Calculated properties

[PBEsol ΔSCF on r²SCAN+rVV10 geometries] amorphous SiO₂ after drying, with 1.4 free OH/nm² and exposed, strained Si centers, C atom (in C2H6N; bonded to 3 H and N; one of 2 alike) of reacted ZrCp(NMe2)3 (split into C9H17N2Zr (on O) and C2H6N (on Si)), adsorbate coverage of 0.69 per nm² (remark: not checked against measurements; one small patch, and a learned potential made the glass; the surface is metastable, as it has a lower form; other products may be lower): ΔBE(C 1s) relative to C bound to 3 H and N in CpZr(NMe2)3 vapor = 0.27 eV
[RPBE ΔSCF on r²SCAN+rVV10 geometries] bare Ru(0001), C atom (in C8H10ORu; bonded to H, 2 C and Ru; one of 5 alike) of reacted RuCpEt(CO)2 (split into C8H10ORu (on Ru) and CO (on Ru)), coverage 0.99 per nm² (remark: not checked against measurements; other products may be lower; a charge-transfer final state, so the main line may lie higher): core-level C 1s binding-energy shift (relative to C bonded to H, 2 C and Ru in gaseous RuCpEt(CO)2, after adding the adsorbate-free surface's work function) = -1.09 eV
[r²SCAN ΔSCF on r²SCAN+rVV10 geometries] Mo(110) (clean surface), C atom (bonded to 3 H and Si; one of 3 alike) of intact adsorbed SiMe3Cl, adsorbate coverage of 0.89 per nm² (remark: not checked against measurements; at best metastable, as a reacted form is lower): BE(C 1s) + Φ(adsorbate-free surface) − BE(C 1s, C bonded to 3 H and Si in SiMe3Cl gas) = -1.05 eV, initial-state part of the C 1s shift (relative to C bonded to 3 H and Si in gaseous SiMe3Cl, after adding the adsorbate-free surface's work function) = 1.19 eV, final-state (screening) part of the C 1s shift (relative to C bonded to 3 H and Si in gaseous SiMe3Cl, after adding the adsorbate-free surface's work function) = -2.24 eV
[PBEsol ΔSCF on r²SCAN+rVV10 geometries] hydroxylated (-111) surface of monoclinic HfO₂ with 2.3 terminal and 2.3 bridging OH groups per nm², C atom (bonded to 2 H and 2 C) of intact adsorbed (3-aminopropyl)triethoxysilane, adsorbate coverage of 0.76 per nm² (remark: not checked against measurements; partly dissociated, with a bond stretched by over 18%; a bond of the surface opens): core-level C 1s binding-energy shift (relative to C bonded to 2 H and 2 C in gaseous APTES) = -0.44 eV
[r²SCAN ΔSCF on HSE06 geometries] nitrided SiO₂/4H-SiC (polar faces), C atom (bonded to 3 Si at 1.81 to 1.85 Å; 1.6 Å from the defect's centre; 0.9 Å into the 4H-SiC from the interface at the C face (000-1) of 4H-SiC) at interstitial H (charge -1; 0.7 Å into the amorphous SiO2 from the interface at the C face (000-1) of 4H-SiC) in a stack (remark: atoms' shifts narrowly missed their lab check; one small model of the interface; the H stays a proton, with its electrons on the stack's own atoms): C 1s XPS chemical shift from the mean binding energy in the defect-free 4H-SiC interior = -1.36 eV
[HSE06 ΔSCF on r²SCAN+rVV10 geometries] hydroxylated α-Al₂O₃(0001) termination with 15.3 μ-OH/nm², C atom (in C6H16HfN2; bonded to 2 H, N and C; C-N 1.45 Å, C-C 1.52 Å) of the adsorbed product of the step O-H* + O-Hf(NEtMe)3* → (O)2Hf(NEtMe)2* + HNEtMe (earlier: Hf(NEtMe)4 binds at O-H and loses NEtMe as HNEtMe), adsorbate coverage of 0.73 per nm² (remark: not checked against measurements; the product may have lower forms): C 1s core-level shift with respect to C bound to 2 H, N and C in gaseous TEMAH = -1.16 eV
[r²SCAN ΔSCF on r²SCAN+rVV10 geometries] Ir(111), with a quarter layer of O in fcc hollows (2×2), C atom (bonded to O and Co, and to Ir of the surface) of intact adsorbed CoCp(CO)2, coverage 0.98 per nm² (remark: not checked against measurements; partly dissociated, with a bond stretched by over 18%; at best metastable, as a reacted form is lower; a bond of the surface opens): C 1s binding energy plus the adsorbate-free surface's work function, minus the 1s binding energy of C bonded to O and Co in gas-phase CoCp(CO)2 = -1.43 eV, initial-state part of the C 1s shift (relative to C bonded to O and Co in gaseous CoCp(CO)2, after adding the adsorbate-free surface's work function) = 1.35 eV, final-state (screening) part of the C 1s shift (relative to C bonded to O and Co in gaseous CoCp(CO)2, after adding the adsorbate-free surface's work function) = -2.78 eV
[r²SCAN ΔSCF on r²SCAN+rVV10 geometries] Si(111) with a full monolayer of H, one bound to each top Si atom, C atom (in C2H5O2; bonded to H, 2 O and C) of reacted acetic acid (turned into C2H5O2 (with H from the slab, on Si)), adsorbate coverage of 0.87 per nm² (remark: not checked against measurements; other products may be lower): C 1s BE shift (reference: C attached to C and 2 O in AcOH vapor) = -2.61 eV, ΔBE_initial-state(C 1s) vs. C bonded to 2 O and C in AcOH(g) = -0.37 eV, C 1s BE shift due to final-state effects (ref. C bound to 2 O and C in AcOH vapour) = -2.24 eV